First-principles data

monoclinic Ba2LaNbO6 (space group C2/m), Mn_Nb, sublattice concentration 1/4 by HLE16 -> net spin moment of the cell 2 μB, largest spin moment on one atom 3.437 μB
trigonal Ba3Fe2NbO9 (space group P-3m1), neutral Va_Ba (site 1 of 2), periodic cell with 30 atoms by HSE06 -> net spin moment of the cell 16 μB, largest spin moment on one atom 3.804 μB
rhombohedral La3Mn2O14Sb3 (space group R-3m), Ge_Sb, sublattice concentration 1/6 by r²SCAN -> net spin moment of the cell 19 μB, largest spin moment on one atom 4.224 μB
rhombohedral LaGaO3 (space group R-3c), Ag substituting for Ga, 1 in 8 by r²SCAN -> net spin moment of the cell 2 μB, largest spin moment on one atom 0.783 μB
rhombohedral Ba2NbO6Tl (space group R-3), neutral Tl_Ba, periodic cell with 30 atoms by r²SCAN -> net spin moment of the cell 1 μB, largest spin moment on one atom 0.227 μB
rhombohedral Al7As2P5 (space group R3m), neutral Va_As (site 1 of 2), periodic cell with 56 atoms by r²SCAN (remark: doubtful: the moment doesn't fit the electron count, so bands are partly filled on this k-mesh) -> net spin moment of the cell 0.778 μB, largest spin moment on one atom 0.077 μB
SnGeSi4N8 (space group I-4), neutral Sn vacancy, 56-atom cell by r2SCAN-L -> net spin moment of the cell 4 μB, largest spin moment on one atom 0.526 μB
stannite Cu2SiTe4Zn, Ru_Zn, sublattice concentration 1/5 by HSE06 -> net spin moment of the cell 2 μB, largest spin moment on one atom 1.395 μB
wurtzite-stannite Cu2MgS4Si, Nb_Cu, sublattice concentration 1/8 by PBEsol -> net spin moment of the cell 4 μB, largest spin moment on one atom 1.715 μB
cubic AgF6Rb2Sc (space group Fm-3m), neutral Va_Rb, periodic cell with 30 atoms by r²SCAN (remark: doubtful: two programs disagree under PBEsol) -> net spin moment of the cell 1.005 μB
rhombohedral C2CrO6Tl (space group R-3), neutral Cr_i, periodic cell with 30 atoms by MGGAC -> net spin moment of the cell 15 μB, largest spin moment on one atom 4.154 μB
tetragonal As2O8ScY (space group I-4m2), neutral H_i, periodic cell with 36 atoms by PBEsol -> net spin moment of the cell 1 μB, largest spin moment on one atom 0.196 μB